Computed values

r²SCAN predicts that MgF2 (P42/mnm) (rutile-type structure, in shear on (001) along [010], other stresses relaxed) has a bond distance r_Mg–F (bond with the largest elongation, shear strain 0%) of 1.975 angstrom, a bond distance r_Mg–F (bond with the largest elongation, shear strain 1.4%) of 1.975 angstrom, a bond distance r_Mg–F (bond with the largest elongation, shear strain 3.5%) of 1.975 angstrom, a bond distance r_Mg–F (bond with the largest elongation, shear strain 7%) of 1.976 angstrom, a bond distance r_Mg–F (bond with the largest elongation, shear strain 10.5%) of 1.979 angstrom and a bond distance r_Mg–F (bond with the largest elongation, shear strain 14%) of 1.982 angstrom.